First-principles data

Calculations on trigonal CTe2 (P-3m1, #164) with MS-PBEl (remark: doubtful: it includes the strain energy of another functional's geometry) yield an energy relative to the Ibam structure of 141.3 meV/atom.